Q: What does PET-OMat-S (machine-learned potential) give for CCoV2 in R3m (cell parameters taken from V2IrC)?
A: The lowest optical phonon at the zone centre (negative if imaginary) is 89.07 cm⁻¹.